Simulation summary

| crystal | system | method | remark | isotropic ⁷³Ge hyperfine constant [MHz] | uniaxial part (A∥ − A_iso)/2 of the Ge-73 hyperfine tensor [MHz] |
|---|---|---|---|---|---|
| germanium (Ge) | As-vacancy complex (As_Ge–V_Ge), at the measured lattice, charge -2, spin 1/2, about Cs symmetry, nucleus: Ge with 4 Ge at 2.45 to 2.46 Å, 4.28 Å from the atom with the most spin, mean of 2 alike | PBEsol on HSE06 geometries | probably depends on the cell's size; sensitive to the k-mesh; the isotropic part lacks core polarization | -3.96 | -1.11 |